Computed values

yttrium aluminum nitride YAlN2 [R3m, no. 160], (11-20) surface plane, d_slab = 3.4 Å by PBEsol (remark: doubtful: it includes the strain energy of another functional's geometry) => surface energy per unit area 0.97 J m-2
bcc Fe, (110) surface plane, d_slab = 16.0 Å by PBE => DOS near EF (about ±0.2 eV) 1.051 states/eV per atom, spin polarization around the Fermi energy 20.76 %, maximum site-projected spin moment 2.556 μB
4H-ZnS [P63mc] by LDA => theoretical largest energy gap near the Fermi level 1.750 eV, theoretical E_gap (HOMO-LUMO) 1.750 eV [expt.: band gap 3.85 eV (4H)]
Ge2STe [Cm, no. 8], (010) surface plane, d_slab = 4.0 Å by PBEsol => average distance from each atom to its closest neighbor 2.522 angstrom, extent of the slab's atomic coordinates along the surface normal 2.219 angstrom, minimum interatomic distance 2.421 angstrom
lithium scandium telluride LiScTe4 [P21/c, no. 14] by PBEsol => mean atomic volume 28.0 Å3/atom
tetragonal perovskite SrHfO3, Ca_Sr defect, 1 of 6 replaced by PBEsol => substitutional energy 0.29 eV
palladium bismuth antimonide Pd2BiSb [P-6m2, no. 187], (11-20) surface plane, d_slab = 4.2 Å by PW91 (remark: doubtful: it includes the strain energy of another functional's geometry) => surface energy per unit area 0.49 J m-2
In2GaPAs2 [P3m1, no. 156], V_P (q = 0) defect, supercell size: 24 atoms, reference: pure elements by LDA (remark: doubtful: it includes the strain energy of another functional's geometry) => energy of formation 2.69 eV
1T-NbSe2, two-dimensional crystal, 1L nanosheet by PBE+D3(BJ) => DOS near EF (about ±0.2 eV) 0.700 states/eV per atom
lithium silver palladium hydride LiAgPdH2 [Cmcm, no. 63] by r²SCAN (remark: doubtful) => average Li nearest-neighbor distance 2.096 angstrom
Zr2Te3Se, two-dimensional crystal by RPBE (remark: doubtful: it includes the strain energy of another functional's geometry) => mixing enthalpy ΔH_mix with respect to ZrTe2 and ZrSe2 in the same 2D structure 5.891 meV per atom
tantalum molybdenum nitride TaMo3N4 [C2/m, no. 12], (010) surface plane, d_slab = 4.3 Å by PBEsol => surface energy per unit area 2.77 J m-2
Cd4S3Se [P3m1, no. 156], N_S defect (site 3 of 3), 1 of 12 replaced by PBEsol => a-axis lattice constant 4.121 angstrom, c-axis length 13.57 angstrom, ⟨d⟩ from the doped site to its 4 NNs 2.177 angstrom, ΔV/V (per-atom volumes) -2.926 %
magnesium zinc sulfide MgZn4S5 [I-4, no. 82], (100) surface plane, d_slab = 8.6 Å by PBE => theoretical band gap 1.77 eV
MgZn2Cd3O6 [Cm] by HSE06@PBE => theoretical band gap 2.01 eV
intermetallic Hf2Ag [I4/mmm, no. 139] by PET-OMat-S (machine-learned potential) => mean atomic volume 20.7 Å3/atom
zirconium sulfide ZrS2 [Pnma, no. 62] by r2SCAN+D3(BJ)-ATM => formation energy -1.77 eV/atom [expt.: ZrS2 (P-3m1): formation enthalpy -135.3 kcal/mol (298 K)]
AlIn2B3N6 [Cm, no. 8] by MACE-MPA-0 (machine-learned potential) => formation energy -0.48 eV/atom
cuprite Cu2O, (111) surface plane, d_slab = 12.2 Å by PBEsol => electron affinity χ 4.33 eV [expt.: Cu2O (cuprite, Pn-3m): electron affinity 3.1 eV (300 K, approximate)]
TiSnGe4O12 [C2] by vdW-DF-C09 => conduction-band effective mass 0.45 m0
VSe2 [P-3m1], Cl substituting for Se, 1 in 18 by LDA => DOS near EF (about ±0.4 eV) 0.612 states/eV per atom, maximum site-projected spin moment 0.000 μB
Ga2AsSb [R3m, no. 160], Te_Sb defect (site 2 of 2), 1 of 8 replaced by r²SCAN => a-axis lattice constant 4.192 angstrom, c-axis length 41.16 angstrom, ⟨d⟩ from the doped site to its 4 NNs 2.720 angstrom, ΔV/V (per-atom volumes) 1.261 %
intermetallic CoCu [P-6m2, no. 187] by WC (remark: doubtful: it includes the strain energy of another functional's geometry) => formation energy 0.16 eV/atom
palladium platinum silicide PdPt3Si4 [Amm2, no. 38] by WC => DOS near EF (about ±0.4 eV) 0.170 states/eV per atom